AsGa<sub>4</sub>P<sub>3</sub> (P-43m, #215)
functional: SCAN
remark: doubtful: it includes the strain energy of another functional's geometry
formation energy: -0.4 eV per atom

Li<sub>2</sub>MoO<sub>6</sub>Sn (R-3, #148)
functional: GGA-PBE
remark: doubtful: it includes the strain energy of another functional's geometry
formation energy: -1.9 eV per atom

S<sub>2</sub>Se<sub>2</sub>SnTi (P3m1, #156)
functional: DFT-LDA
remark: doubtful: it includes the strain energy of another functional's geometry
formation energy: -0.6 eV per atom

Bi2IrCoO6 (P4mm)
functional: r2SCAN meta-GGA
remark: doubtful: it includes the strain energy of another functional's geometry
formation energy: -1.0 eV per atom